Calculations on Li3(N3)Br2 (space group C2/m) (compare: mixture) with LDA yield a band gap calculated within the local density approximation of 3.81 eV. With LDA, we obtain for LiV2ReO9 (space group P4/n) (compare: mixture) a band gap calculated within the local density approximation of 1.00 eV.